First-principles data

* CsSrBr3(100) surface (#62): r2SCAN+rVV10 surface energy 0.31 J/m2
* CuNb2S4 (P3m1), (0001) surface: r2SCAN+rVV10 surface energy 0.20 J/m2